Simulation summary

orthorhombic barium iridium oxide Ba4Ir3O10 (001) (space group No. 64), top layer a half layer of O, then O by DFT (r2SCAN) => change in distance of the outermost O atoms from the slab midplane on relaxation -0.28 angstrom